DFT results

β-phase Si3N4(0001) with mixed surface termination, 6.0 NH2 plus 6.0 NH per nm², 1.50 nm² cell
functional: r²SCAN+rVV10
highest occupied level of the slab's upper half (relative to vacuum): -4.41 eV
lowest unoccupied level of the slab's upper half (relative to vacuum): -0.52 eV

initially bare AlN(10-10), after replacing 4.3 N per nm² by 3 Br each, 0.93 nm² cell
functional: r²SCAN+rVV10
remark: a rebuilt layer, which a real surface needn't reach
highest occupied level of the slab's upper half (relative to vacuum): -7.66 eV
lowest unoccupied level of the slab's upper half (relative to vacuum): -3.86 eV

rearranged configuration of F-bearing a-SiO2 after F-for-O substitution (4.1 O nm⁻², 2 F per O), 1.45 nm² cell
functional: r²SCAN+rVV10
remark: a rebuilt layer, which a real surface needn't reach; one patch of a glass that a learned potential made
highest occupied level of the slab's upper half (relative to vacuum): -9.39 eV
lowest unoccupied level of the slab's upper half (relative to vacuum): -2.48 eV